DFT results

GGA-PBEsol predicts that tetragonal Au2 Ga1 Y3 [P4/mmm, #123] has a lowest ω_opt(Γ) (< 0 if imaginary) of 47.50 1/cm, a phonon contribution to the basal-plane electrical resistivity at 300 K of 39.68 micro-ohm cm, a c-axis ρ_e-ph at 300 K of 55.43 micro-ohm cm, an electron-phonon coupling strength λ of 0.506 and an electron mean free path λ (300 K) of 4.359 nm.